{"compound": "Mn-substituted β-Ga2O3 (C2/m, Mn on Ga sites, Mn/(Mn+Ga) = 4.17 at.%, 1.6×10²¹ cm⁻³)", "system": "neutral impurity under periodic boundary conditions, site surrounded by 6 O, site-symmetry group m (C_s), cell held at the undoped r2SCAN lattice, without spin-orbit coupling", "method": "LAK on r2SCAN geometries", "remark": "not checked against measurements; another form is close in energy, and other methods may prefer it", "mean energy of the third-lowest minority-spin Mn d level in the conduction band (above the valence band edge) [eV]": 6.01, "bottom of the third-lowest minority-spin Mn d level in the conduction band (above the valence band edge) [eV]": 5.68, "top of the third-lowest minority-spin Mn d level in the conduction band (above the valence band edge) [eV]": 6.35, "filling of the third-lowest minority-spin Mn d level in the conduction band [%]": 0.0, "share on Mn of the third-lowest minority-spin Mn d level in the conduction band [%]": 59}